Computed values

crystal; space group; case; method; remark; result
tetragonal NiAu4Zn3 (110); P4/mmm, tetragonal; 6.6 Å film; DFT-PBEsol; doubtful; near-Fermi-level density of states (DOS, window half-width ≈ 0.2 eV) 0.558 states/eV per atom
hexagonal Sc3PtGa5; P-62m, hexagonal; -; HSEsol; -; near-Fermi-level density of states (DOS, window half-width ≈ 0.2 eV) 0.184 states/eV per atom
orthorhombic ZrMnGe (010); Pnma, orthorhombic; 7.4 Å film; SCAN+rVV10; -; "near-Fermi-level density of states (DOS, window half-width ≈ 0.2 eV) 0.703 states/eV per atom; degree of spin polarisation around EF -7.26 %; largest local magnetic moment (spin contribution) 3.765 Bohr magnetons"
hexagonal UAu2 (10-10); P6/mmm, hexagonal; 16.6 Å film; DFT-r2SCAN; not the ground state; "near-Fermi-level density of states (DOS, window half-width ≈ 0.2 eV) 0.942 states/eV per atom; degree of spin polarisation around EF 47.35 %; largest local magnetic moment (spin contribution) 2.963 Bohr magnetons"
rhombohedral Mg4PdZn2 (0001); R-3m, rhombohedral; 14.4 Å film; BEEF-vdW; -; near-Fermi-level density of states (DOS, window half-width ≈ 0.2 eV) 0.400 states/eV per atom
tetragonal ScNi2Ge2 (100); I4/mmm, tetragonal; 3.9 Å film; BEEF-vdW; -; near-Fermi-level density of states (DOS, window half-width ≈ 0.2 eV) 0.677 states/eV per atom
CaY2Au2CuIn3; Amm2; (110) surface, 5.4 Å film; r2SCAN+SOC; doubtful; near-Fermi-level density of states (DOS, window half-width ≈ 0.2 eV) 0.664 states/eV per atom
tetragonal MgZr; P4/nmm, tetragonal; -; rev-vdW-DF2; -; "near-Fermi-level density of states (DOS, window half-width ≈ 0.2 eV) 0.755 states/eV per atom; average Fermi velocity 3.417 10⁵ m/s"